cubic Ba₂CdTeO₆(110) surface in Fm-3m, against: water
functional: band alignment (HSE06, as a correction to r²SCAN+rVV10)
margin for making hydrogen at pH 7 by HSE06: -0.10 eV
margin for making oxygen at pH 7 by HSE06: 1.84 eV
limiting margin for splitting neutral water by HSE06: -0.10 eV

YBi2O4I in P4/mmm, (001) surface, against: water
functional: band alignment (HSE06, as a correction to r²SCAN+rVV10)
margin for making hydrogen at pH 7 by HSE06: -0.73 eV
margin for making oxygen at pH 7 by HSE06: 1.86 eV
limiting margin for splitting neutral water by HSE06: -0.73 eV